First-principles data

Compound & Case & Functional & Remark & Result \\
\hline
clean Mo(110) surface & reaction MoO2Cl2 → MoOCl2* + O* at a full inhibitor layer of butanal (bound by butanal → C4H7O* + ½ H2; 5.9 per nm²), less one molecule per cell,, 1.54 nm² periodic slab model & optB88-vdW//r2SCAN+rVV10 & not checked against measurements; a higher saddle may lie on the way; the inhibitors move aside, over an unknown barrier & ETS relative to the separated reactants -2.20 eV; shift of the transition-state energy by the inhibitor, inhibited less uninhibited surface, each at its best site 2.43 eV \\
bare amorphous HfO2 & reaction [C6H7N]* + MoCl5 → [C6H7N]·MoCl5 at a full inhibitor layer of aniline (bound by aniline → C6H6N* + H*; 1.7 per nm²), 1.19 nm² cell & rev-vdW-DF2//r2SCAN+rVV10 & not checked against measurements; one patch of a glass that a learned potential made & ETS relative to the separated reactants -0.59 eV; Ea from the adsorbed state 1.61 eV; ΔE_rxn (separated reactants → separated products) 0.85 eV \\
a-Si₃N₄ surface bearing 4.3 NH₂ groups and 4.3 NH groups per nm² & reaction [C4H10N]H* + HfCp(NMe2)3 → [C4H10N]Hf(C5H5)(NMe2)2* + HNMe2 (HfCp(NMe2)3 = (cyclopentadienyl)tris(dimethylamido)hafnium) at a full inhibitor layer of butylamine (bound by BuNH2 → C4H11N*; 1.7 per nm²), less one molecule per cell,, 1.16 nm² periodic slab model & rev-vdW-DF2//r2SCAN+rVV10 & not checked against measurements; its edge-sharing tetrahedra may be unusually reactive; one patch of a glass that a learned potential made; the slab has a lower form & ETS relative to the separated reactants -0.34 eV; Ea from the adsorbed state 0.72 eV; reaction energy from the separated reactants to the adsorbed products -0.57 eV; ΔE_rxn (separated reactants → separated products) -0.62 eV \\
α-cristobalite SiO₂(101) at a single-silanol coverage of 4.9 groups/nm² & etch step (*O)3ZrF + HCl(g) → (*O)2ZrClF···*OH (HCl adding across the Zr-O back bond; Zr in place of the reacting Si atom), lateral cell size: 1.63 nm² & HSE06-D3(BJ)//r2SCAN+rVV10 & r2SCAN+rVV10 missed its lab check on barriers & TS energy relative to isolated reactants -0.18 eV; reverse activation barrier 0.50 eV \\
clean Cu(111) surface & reaction [C2H3O2]* + Ru(dmbd)(CO)3 → [C2H3O2]Ru(dmbd)(CO)2* + CO (Ru(dmbd)(CO)3 = tricarbonyl(2,3-dimethylbutadiene)ruthenium) at a full inhibitor layer of acetic acid (bound by AcOH → C2H3O2* + ½ H2; 6.7 per nm²), 1.48 nm² periodic slab model & rev-vdW-DF2//r2SCAN+rVV10 & not checked against measurements; an unconfirmed saddle & ETS relative to the separated reactants 1.56 eV; Ea from the adsorbed state 1.92 eV \\
clean Ru(0001) surface & reaction RuCpEt(CO)2 → Ru(C5H5)Et(CO)* + CO* (RuCpEt(CO)2 = dicarbonyl(cyclopentadienyl)(ethyl)ruthenium) at a full inhibitor layer of bis(dimethylamino)dimethylsilane (bound by SiMe2(NMe2)2 → SiC6H17N2* + ½ H2; 1.9 per nm²), less one molecule per cell,, 1.57 nm² periodic slab model & r2SCAN+rVV10 & not checked against measurements; an unconfirmed saddle & ETS relative to the separated reactants -2.51 eV; Ea from the adsorbed state 0.01 eV; shift of the transition-state energy by the inhibitor, inhibited less uninhibited surface, each at its best site 0.66 eV \\
hydroxylated (1̄11) surface of monoclinic ZrO₂, with 4.5 bridging OH groups per nm² & reaction O-H* + MoO2Cl2 → O-MoOCl2(OH)*, 1.33 nm² periodic slab model & r2SCAN+rVV10 & this method missed its lab check on barriers & ETS relative to the separated reactants -1.47 eV \\
amorphous carbon-doped silicon oxide (SiCOH) with a methyl/Si molar ratio of two thirds (represented by Si₂₇C₁₈O₄₅H₅₄) & reaction Si-CH3 + HBr → Si-Br + CH4 of one molecule with one Si-CH3 bond, single typical site: bond length 1.84 Å, Si under attack with 3 O and 1 C neighbors, departing C with 3 H and 1 Si neighbors and angles to the bond of 110°, 112° and 112° & r2SCAN on r2SCAN+rVV10 geometries & barely checked against measurements; the glass is a bond-switching model; probably about 0.2 eV too low, to judge by coupled cluster on molecules & TS energy (relative to the isolated molecule and bare glass) 1.68 eV; energy barrier relative to the most stable pre-reaction complex at the bond 1.80 eV \\
clean TiSi₂(001) with the C54 structure & reaction [C2H3O2]* + Ru(tmm)(CO)3 → [C2H3O2]Ru(tmm)(CO)2* + CO (Ru(tmm)(CO)3 = tricarbonyl(trimethylenemethane)ruthenium) at a full inhibitor layer of acetic acid (bound by AcOH → C2H3O2* + H*; 3.2 per nm²), 1.57 nm² periodic slab model & r2SCAN+rVV10 & not checked against measurements; the slab has a lower form & ETS relative to the separated reactants 1.13 eV; Ea from the adsorbed state 1.88 eV; reaction energy from the separated reactants to the adsorbed products -0.52 eV; ΔE_rxn (separated reactants → separated products) 0.61 eV \\
amorphous SiBCN network in which 8% of the atoms are hydrogen (simulation cell Si₂₈B₂₄N₅₄C₈H₁₀) & reaction B-N + HF → B-F + H-N of one molecule with one B-N bond, at one 1.44 Å bond picked for a low transition state, with the attacked B bonded to 3 N, and the leaving N to 1 H, 1 B and 1 Si at angles of 116° and 118° to the bond & rev-vdW-DF2 on r2SCAN+rVV10 geometries & barely checked against measurements; the glass is a bond-switching model; this glass's gap and easiest reactions may be those of defects; probably about 0.2 eV too low, to judge by coupled cluster on molecules; the highest of 2 saddles; the attacked bond doesn't fully break & TS energy (relative to the isolated molecule and bare glass) -0.12 eV; energy barrier relative to the most stable pre-reaction complex at the bond 0.53 eV \\
Si₃₂P₄O₇₄ supercell representing PSG with Si/P = 8 & reaction Si-O + H2O → Si-OH + H-O of one molecule with one Si-O bond, local geometry of one site selected for a low transition state: Si–O 1.63 Å, Si–O–Si 126°, 4 O nearest neighbours at the attacked Si, 2 Si at the leaving O & r2SCAN on r2SCAN+rVV10 geometries & barely checked against measurements; the glass is a bond-switching model; probably about 0.2 eV too low, to judge by coupled cluster on molecules & TS energy (relative to the isolated molecule and bare glass) 0.48 eV; energy barrier relative to the most stable pre-reaction complex at the bond 0.71 eV \\
Zn₂SiO₄ in non-crystalline form & reaction Zn-O + H2O → Zn-OH + H-O of one molecule with one Zn-O bond, for one 1.9 Å bond chosen as representative, with 4 O around the Zn under attack and 1 Si plus 2 Zn around the leaving O, at 113° and 119° to the bond & PBE0-D3(BJ) on r2SCAN+rVV10 geometries & barely checked against measurements; a learned potential made the glass; other bonds change too; probably about 0.2 eV too low, to judge by coupled cluster on molecules; the search is unsure in glasses with a metal; the attacked bond doesn't fully break; includes a lasting rearrangement of the glass; a higher saddle may lie on the way & TS energy (relative to the isolated molecule and bare glass) 1.35 eV \\
bare W(110) & reaction [C2H5S]* + Hf(NMe2)4 → NMe2* + [C2H5S]Hf(NMe2)3 (Hf(NMe2)4 = tetrakis(dimethylamido)hafnium) at a full inhibitor layer of diethyl sulfide (bound by Et2S → C2H5S* + C2H5*; 2.7 per nm²), less one molecule per cell,, 1.48 nm² cell & optB88-vdW//r2SCAN+rVV10 & not checked against measurements; from a constrained structure, not a true saddle; the products lie above the transition state & ETS relative to the separated reactants 0.30 eV \\
Si₂N₂O in non-crystalline form & reaction Si-O + H2O → Si-OH + H-O of one molecule with one Si-O bond, lowest value found among bonds of this type & rev-vdW-DF2 on r2SCAN+rVV10 geometries & barely checked against measurements; a learned potential made the glass; probably about 0.2 eV too low, to judge by coupled cluster on molecules; the attacked bond doesn't fully break & TS energy (relative to the isolated molecule and bare glass) -0.05 eV \\
a-Ta₂O₅ with an OH site density of 4.7 sites/nm² & reaction O-H* + MoF6 → O-MoF5* + HF, 1.27 nm² periodic slab model & rev-vdW-DF2//r2SCAN+rVV10 & r2SCAN+rVV10 missed its lab check on barriers; a lower path may exist; a proton moves first, over the path's highest saddle; one patch of a glass that a learned potential made; other bonds change too; the slab has a lower form & transition-state energy (relative to the separated reactants, after a proton's move) -1.28 eV \\
a-Al₂O₃ with an OH site density of 7.2 sites/nm² & reaction O-H* + MoO2Cl2 → O-MoO2Cl* + HCl at a full inhibitor layer of ethanol (bound by EtOH + OH* → C2H5O* + H2O; 5.4 per nm²), 1.11 nm² periodic slab model & HSE06-D3(BJ)//r2SCAN+rVV10 & not checked against measurements; one patch of a glass that a learned potential made; the slab has a lower form & ETS relative to the separated reactants -0.35 eV; Ea from the adsorbed state 0.59 eV; reaction energy from the separated reactants to the adsorbed products -0.39 eV; ΔE_rxn (separated reactants → separated products) -0.71 eV \\